Simulation summary

When substitutional vanadium on the silicon site adjacent to substitutional chlorine on the carbon site in 4H-carborundum (space group #186) (4H polytype, charge -1, spin 3/2, on the hexagonal site of C and the hexagonal site of Si, about Cs symmetry, nucleus: C with 4 Si at 1.87 to 1.91 Å, 4.53 Å from the atom with the most spin, mean of 3 alike) is calculated with PBEsol on HSE06 geometries, the A_iso(¹³C) is 6.60 MHz, the dipolar ¹³C hyperfine coupling constant T (A∥ = a_iso + 2T) is 0.58 MHz and the net spin within the atom's Voronoi cell is 0.016 electrons.